Computed values

The W_{Be} defect in bromellite (BeO) was studied in r2SCAN with HSE06 band edges (remark: a further charge may be stable), where its highest stable charge equals 4 e and its lowest stable charge equals -4 e.
Within RPBE-D3//r2SCAN+rVV10, ZrCp(NMe2)3 adsorbed on Si(100)-(2×1), with one F on each dimer atom (0.85 intact molecules per nm²) (remark: not checked against measurements; at best metastable, as a reacted form is lower in r2SCAN+rVV10) is found to have an adsorption energy (negative if bound) of -1.03 eV.
Within rev-vdW-DF2, the reaction Ni(CH2CHCH2)2* → Ni(CH2CHCH2)(CH2CHCH)* + H* on Ni-terminated δ-Ni2Si(100) (axes b < a < c) precovered with 4.8 I per nm² (1.05 nm² cell) (remark: this method missed its lab check on clean surfaces' barriers) is found to have an energy of the transition state relative to the gas-phase reactant of -0.21 eV.
the gas-phase dissociation TaCl4(SMe) → TaCl3(SMe) + Cl was studied in CCSD(T)//ωB97X-D3(BJ) (remark: not checked against measurements), where its bond dissociation energy at 0 K equals 3.63 eV.
the reaction Hf(N(CH3)2)3(Cp)* → Hf(N(CH3)2)2(Cp)* + N(CH3)2* on Si-terminated HfSi(210) (axes b < c < a) was studied in harmonic transition-state theory on RPBE//rev-vdW-DF2 (remark: DFT didn't follow the whole path), where its log10 of the backward rate constant in s⁻¹ (300 °C, per site at unit coverages) equals -3.4 and its log10 of the reaction probability per collision from the gas (300 °C) equals -19.9.
The Zn_{Al}-Hᵢ complex in AlN (aluminum nitride) (charge +1, spin 1/2, about Cs symmetry, nucleus: Al with 4 N at 1.86 to 1.94 Å, 1.94 Å from the atom with the most spin) was studied in DD-PBE0 on HSE06 geometries (remark: the isotropic part lacks core polarization), where its isotropic ²⁷Al hyperfine coupling a equals -20.7 MHz and its axial ²⁷Al hyperfine coupling b (A∥ = a + 2b) equals 1.21 MHz.
Within ωB97X-D3(BJ), the reactant complex of the gas-phase oxidative addition Pt(CH3)2(CO) + Cl2 → Pt(CH3)2Cl2(CO) (singlet) is found to have a Cl-Cl distance (bond that the reaction breaks) of 1.99 Å, a Cl-Cl Mayer bond order (bond that the reaction breaks) of 1.06, a Pt-Cl distance (shorter bond that the reaction forms) of 2.44 Å, a Pt-Cl Mayer bond order (shorter bond that the reaction forms) of 0.31, a Pt-Cl distance (longer bond that the reaction forms) of 3.72 Å and a Pt-Cl Mayer bond order (longer bond that the reaction forms) of 0.02.
An ordered alloy formed by replacing 1 out of every 8 In atoms with Sn in InP (indium phosphide) [F4̄3m, #216] (cell formula In₇SnP₈, SG F4̄3m, charge 0, tensile axis [111], other σij = 0) was studied in PBEsol, where its true tensile stress (at 1% tensile strain) equals 0.62 GPa, its true tensile stress (at 2.5% tensile strain) equals 1.78 GPa, its true tensile stress (at 5% tensile strain) equals 3.87 GPa, its true tensile stress (at 7.5% tensile strain) equals 5.95 GPa, its true tensile stress (at 10% tensile strain) equals 7.90 GPa and its true tensile stress (at 12.5% tensile strain) equals 9.55 GPa.
the reaction HOCl + GeH(GeH₃)₃ → HCl + GeH(GeH₃)₂(OGeH₃) in aqueous solution (undissociated species, c = 1 mol/L, pure H2O as implicit solvent only) was studied in ωB97M-V/SMD//B3LYP-D4 (remark: checked against only a few measurements), where its Gibbs energy of reaction at 25 °C equals -250.5 kJ/mol and its electronic energy of reaction equals -253.6 kJ/mol.
a Si dangling bond (backed by two O and one Si) near the interface of SiO2 on Si0.75Ge0.25(110) strained to Si (1.4 Å into the amorphous SiO2 from interface 1, total charge 0, reaction: Si-H + NH3 → Si-NH2 + H2) was studied in r2SCAN + transition-state theory with a kT/h prefactor (remark: one path at one site in one model; an end point may not be fully relaxed; more than one step, with one saddle converged; not checked against measurements), where its log10 of the zero-point-corrected forward rate per second (at 125 °C) equals 3.6, its log10 of the zero-point-corrected forward rate per second (at 400 °C) equals 7.7, its log10 of the zero-point-corrected reverse rate per second (at 125 °C) equals 1.3 and its log10 of the zero-point-corrected reverse rate per second (at 400 °C) equals 6.3.
Within DD-PBE0 on HSE06 geometries, the Ga_{Zr}-V_{O} complex in m-ZrO₂ (charge 0, spin 1/2, on the O site with 3 Zr at a mean 2.09 Å, about C1 symmetry, nucleus: Zr with 6 O at 2.04 to 2.26 Å, with the most spin) (remark: hardly checked against measurements for such a metal; this charge is never the stable one; much of the isotropic part may be the PAW potential's error; the isotropic part is numerically unsure by about 3 MHz; the orbital term is left out, and may be large; the isotropic part lacks core polarization) is found to have an isotropic ⁹¹Zr hyperfine coupling a of -74.1 MHz.
An O atom (bonded to 2 Si at 1.62 Å with an angle of 132°; 3.2 Å from the defect's centre; 3.0 Å into the amorphous SiO2 from the interface) at a Si dangling bond (backed by three Si, a model of the Pb1 centre) with added CH3 (charge 0; 0.5 Å into the amorphous SiO2 from the interface) in a stack of SiO₂/Si(001) was studied in PBEsol ΔSCF on HSE06 geometries (remark: atoms' shifts narrowly missed their lab check; one small model of the interface), where its core-level O 1s binding-energy shift (relative to the same atom without the defect) equals -0.01 eV, its initial-state part of the O 1s shift (relative to the same atom without the defect) equals 0.04 eV and its final-state (screening) part of the O 1s shift (relative to the same atom without the defect) equals -0.05 eV.
Os in solid solution in NbN (niobium nitride) [P6̄m2, #187] (rich limits from the elemental reference phases or the onset of spontaneous vacancy formation, neglecting secondary compound phases) was studied in PBEsol on r2SCAN geometries (remark: not checked against measurements), where its equilibrium activation energy of diffusion as an interstitial, from its most stable site (Nb-rich) equals 8.76 eV and its equilibrium activation energy of diffusion as an interstitial, from its most stable site (N-rich) equals 11.42 eV.
The F_{O}-Zr_{Sc} complex in bixbyite Sc₂O₃ (charge -2, on the Sc site with 6 O at 2.08 to 2.16 Å, atom: F with 3 Sc at 2.15 to 2.28 Å, 1 Zr at 2.62 Å and 4 O at 2.68 to 2.77 Å, part of the defect) was studied in r2SCAN ΔSCF (remark: such values missed their lab check, which had only other elements), where its core-level F 1s binding-energy shift (relative to F on O's site at charge +1) equals -1.33 eV, its initial-state part of the F 1s shift (relative to F on O's site at charge +1) equals -1.08 eV and its final-state (screening) part of the F 1s shift (relative to F on O's site at charge +1) equals -0.25 eV.
Within r2SCAN+rVV10, the clean Rh(100) surface after uptake of 13.9 I atoms/nm² (simulation cell with a 1.15 nm² cross-section parallel to the surface) (remark: a rebuilt layer, which a real surface needn't reach; from a provisional projection; its electronic state is in doubt; r2SCAN+rVV10's magnetism here may be an artefact) is found to have a mean ICOHP of the intact back bonds to Rh before the modification (surface Rh bonded to 2 I of the added atoms) of -1.32 eV and a mean ICOHP of the intact back bonds to Rh after the modification (surface Rh bonded to 2 I of the added atoms) of -1.23 eV.
The reaction Ni* + F* + HCOOH(g) → Ni(HCOO)* + HF(g) at a top Ni atom (originally bonded to 5 F) on NiF₂(110) (simulation cell with a 1.20 nm² cross-section parallel to the surface) was studied in rev-vdW-DF2//r2SCAN+rVV10 (remark: not checked against measurements), where its reaction energy of the ligand's uptake equals -0.70 eV.
The band of the symmetric C-H stretch of CH3 bonded to Al (5 modes per cell) at the reacting site after the step O-SiMe3* + Al2Me6 → O-Al2Me5* + SiMe4 (earlier: SiMe3(NMe2) binds at O-H and loses NMe2 as HNMe2) on hydroxylated (0001) surface of α-Al₂O₃ at a bridging OH coverage of 15.3 nm⁻² (cell covering 1.4 square nanometres) was studied in r2SCAN+rVV10 (remark: not checked against measurements; the product may have lower forms), where its infrared intensity (per cell, field normal to the surface) equals 19 km/mol.
Within LAK on r2SCAN geometries, an O atom (bonded to 3 In and 1 Ga; 2.97 Å from the defect) at interstitial H (charge -1; as a hydroxyl; nearest metals Ga at 2.3 Å, Ga at 2.5 Å, Ga at 2.5 Å, Ga at 2.6 Å and In at 3.0 Å) in a-InGaO (In:Ga = 1:2) (remark: such values missed their lab check; a learned potential made the glass; metals trap two of the electrons, and in HSE06 such forms are almost never as stable as charge +1; includes a lasting rearrangement of the glass) is found to have a quadrupole coupling C_Q of ¹⁷O of 2.47 MHz.
Within transition-state theory on HSE06-D3(BJ)//r2SCAN+rVV10, the reaction O-V(C5H5)* + H2O → O-V(OH)* + CpH (co-reactant's ligand exchange; following O-H* + VCp2 → O-V(C5H5)* + CpH; the grafted V is bonded to one O and one OH of the surface) on hydroxylated α-cristobalite SiO₂(101) with 4.9 single silanols per nm² (cell cross-section 1.63 nm² parallel to the surface) (remark: r2SCAN+rVV10 missed its lab check on barriers; a lower path may exist; the products lie above the transition state) is found to have a log10 of the rate constant of crossing the barrier in s⁻¹ (from the adsorbed state, 300 °C) of 1.8 and a log10 of the rate constant of crossing the barrier in s⁻¹ (from the adsorbed state, 400 °C) of 3.3.
Within r²SCAN, vacancy-assisted Re migration in intermetallic RuAl [Pm3̄m, #221] (replacing aluminum, with an aluminum-site vacancy as its partner) (remark: in the lowest pair an atom of Ru has filled the Al vacancy and left its own site empty) is found to have a Bader charge of Re (in the lowest state) of 0.25 e, a magnetic moment of Re (in the lowest state) of 0.02 μB, a relaxation volume (in the lowest state) of 0.0 Å³, a shortest Re-Ru distance (in the lowest state) of 2.52 Å and a shortest Re-Al distance (in the lowest state) of 2.95 Å.
The band of the symmetric C-H stretch of CH3 bonded to C (one mode per cell) at the reacting site after the step Ru(EtCp)2 → C14H17Ru* + H* (Ru(EtCp)2 dissociates at a C-H bond of an ethyl's CH3) on p(2×2)-O on Ir(111) at a quarter monolayer in fcc hollows (cell covering 1.0 square nanometres) was studied in r2SCAN+rVV10 (remark: not checked against measurements; the product may have lower forms), where its infrared intensity (per cell, field normal to the surface) equals 1.4 km/mol.
an intermediate of the gas-phase silylation Pt(CH3)2(cod) + SiH2Cl2 → Pt(SiHCl2)(CH3)(cod) + CH4 (singlet, whose only reacting bonds are the old Pt-C and the new Pt-Si; cod: 1,5-cyclooctadiene) was studied in r2SCAN-D4//ωB97X-D3(BJ) (remark: not checked against measurements), where its enthalpy at 298 K relative to the separated reactants equals -18.4 kJ/mol.
the reaction Ti(N(CH3)2)3Cp(g) + [AlCl3]2(g) + 3 H2(g) → TiAl(s) + AlCp(g) + 3/2 HN(CH3)2(g) + 3/2 CH3NCH2(g) + 6 HCl(g) was studied in ωB97M-V with measured sublimation enthalpies and rev-vdW-DF2's formation energy of the solid (remark: this method missed its lab check), where its reaction enthalpy at 298 K equals 10.58 eV.
A Pt atom (in C8H13Pt; bonded to 3 C, and to Ge of the surface) of reacted Pt(MeCp)Me3 (split into C8H13Pt (on Ge and Si) and CH3 (on Si)) on clean p(2×2)-reconstructed Si₀.₅Ge₀.₅(100) surface with asymmetric dimers (coverage 0.82 × 10¹⁴ cm⁻²) was studied in r2SCAN ΔSCF on r2SCAN+rVV10 geometries (remark: its lab check passed, but had no case like this; one random arrangement of the alloy; its calibration, in a metal, may not carry over; other products may be lower; less sure, as electrons probably drifted into a level that the hole pulls down; less sure for a transition metal in a compound), where its core-level Pt 4f7/2 binding energy (from the vacuum level of the adsorbate-free surface, calibrated to one measured line) equals 77.89 eV.